With transition-state theory on optB88-vdW//r²SCAN+rVV10, we obtain for tricarbonyl(cycloheptatriene)molybdenum adsorbed on a full inhibitor layer of (dimethylamino)trimethylsilane (bound by SiMe3(NMe2) + H* → SiC3H9* + C2H7N; 2.8 per nm²), less one molecule per cell, on amorphous SiO2 with 4.1 OH per nm² (1.45 nm² cell, gas at 10 Pa) (remark: not checked against measurements; one patch of a glass that a learned potential made; the slab has a lower form; with estimated vibrations) a log10 of the equilibrium fractional coverage by the intact molecule at 250 °C, ignoring reactions of -5.3.

With transition-state theory on r²SCAN+rVV10, we obtain for (2,4-dimethylpentadienyl)(ethylcyclopentadienyl)ruthenium adsorbed on a full inhibitor layer of acetic acid (bound by AcOH + NH2* → C2H3O2* + NH3; 4.3 per nm²), less one molecule per cell, on amorphous Si3N4 with surface densities of 4.3 NH2 and 4.3 NH per nm² (1.16 nm² cell, gas at 10 Pa) (remark: not checked against measurements; one patch of a glass that a learned potential made; the slab has a lower form; with estimated vibrations) a log10 of the equilibrium fractional coverage by the intact molecule at 250 °C, ignoring reactions of -6.1.

With transition-state theory on rev-vdW-DF2//r²SCAN+rVV10, we obtain for TiCl4 adsorbed on amorphous TiO2 surface with an OH density of 4.1 nm⁻² (1.46 nm² cell, gas at 10 Pa) (remark: not checked against measurements; one patch of a glass that a learned potential made; the adsorbed molecule has a nearly broken bond) a log10 of the equilibrium fractional coverage by the intact molecule at 250 °C, ignoring reactions of -2.7.

With transition-state theory on rev-vdW-DF2//r²SCAN+rVV10, we obtain for Hf(NO3)4 adsorbed on amorphous Ta2O5 surface with an OH density of 4.7 nm⁻² (1.27 nm² cell, gas at 10 Pa) (remark: not checked against measurements; one patch of a glass that a learned potential made; the slab has a lower form) a log10 of the equilibrium fractional coverage by the intact molecule at 250 °C, ignoring reactions of 0.0.